First-principles data

trigonal GaAl2PAs2 (P3m1) was studied in DFT-r2SCAN (remark: doubtful: it includes the strain energy of another functional's geometry), where its formation energy equals -0.61 eV/atom.
Within DFT-PBEsol, NbWGeSi3 (Amm2) is found to have a formation energy of -0.42 eV/atom.
Si3GeC2O4 (C2) was studied in PBE+D3(BJ), where its formation energy equals -1.38 eV/atom.
orthorhombic yttrium tritelluride (Cmcm) was studied in PET-OMat-S (machine-learned potential) (remark: doubtful: it includes the strain energy of another functional's geometry), where its formation energy equals -0.91 eV/atom.
Within DFT-PBE, cubic Ni-Zn-Cu compound Ni2ZnCu (Fm-3m) (remark: doubtful: it includes the strain energy of another functional's geometry) is found to have a formation energy of -0.10 eV/atom.
Within PET-OMAD-S (machine-learned potential), hexagonal Mo-Ir compound MoIr (P-6m2) is found to have a formation energy of -0.19 eV/atom.
orthorhombic SrCaTiSnO6 (Pmmm) was studied in MACE-MPA-0 (machine-learned potential), where its formation energy equals -2.76 eV/atom.
Within DFT-PBEsol, orthorhombic ordered In0.6Ga0.4As (Imm2) is found to have a formation energy of -0.23 eV/atom.
Within DFT-r2SCAN, orthorhombic barium orthoplumbate (Pbam) (remark: doubtful: it includes the strain energy of another functional's geometry) is found to have a formation energy of -2.21 eV/atom.
monoclinic Ge2Sn4S3Se3 (P2/m) was studied in PET-OMat-S (machine-learned potential), where its formation energy equals -0.33 eV/atom.
MgZnGa4O8 (F-43m) was studied in DFT-PBEsol, where its formation energy equals -2.07 eV/atom.
Within MACE-MPA-0 (machine-learned potential), monoclinic cadmium magnesium zinc oxide CdMgZnO3 (Cm) is found to have a formation energy of -1.81 eV/atom.